Si(CH$_3$)$_3$ + H$_2$O abstraction channel of the gas-phase SiH(CH$_3$)$_3$ + OH reaction | ωB97X-D3(BJ) | length of the reacting Si–H bond in the first reactant: 1.49 Å | Si-H Mayer BO (reacting bond, reactant 1): 0.94 | Hirshfeld charge of Si in the first reactant: 0.36 e